Compound	Symmetry	Functional	Remark	Mean electron mass [electron masses]
Cd2 Si1 Te4	No. 121	HLE17	-	0.23
Mo4 S1 Se5 Te2	No. 1	r²SCAN+D3(BJ)	-	0.64
Br6 Cd1 Cs1 In1	No. 149	GGA-PBEsol	-	0.55
LiGaSe2	I-42d	TASK	-	0.44
Hg1 K1 Li1 Te1	No. 216	GGA-PBEsol	-	0.31
Ba2 S3 Sr1	No. 164	LDA	-	0.38
Lu4 O4 Se3	No. 38	OFR2	-	0.13
Cd1 Pb1 Se2	No. 26	LDA	-	0.43
Cs2 H1 I1 Se1	No. 11	r²SCAN	-	0.38
Na1 O4 Ta1 Tl2	No. 8	GGA-PBEsol	doubtful	0.61
Cs2 S4 Sn1 Th1	No. 10	HISS+SOC	-	0.59
Ca1 N2 Si1	No. 122	r²SCAN+rVV10	-	1.35
As2 Cs1 K1 Mg2	No. 99	LDA	-	0.14
Hg2 I2 P1	No. 2	LDA	doubtful	0.46
Al2 In2 N7 Sc3	No. 166	LDA	-	0.38
Cd1 Cr1 F6 In1	No. 149	LAK	-	1.50